Q: What does DFT-HSE06 give for Sc$_{\mathrm{Ge}}$ in cristobalite-like GeSe$_{2}$ (I$\bar{4}$2d, No. 122)?
A: The distance between Sc and its nearest neighbor Se in the +1 charge state is 2.54 Å, the Sc displacement from the ideal lattice site, charge state +1 is 1.79 Å, the distance between Sc and its nearest neighbor Se in the -1 charge state is 2.55 Å and the Sc displacement from the ideal lattice site, charge state -1 is 0.01 Å.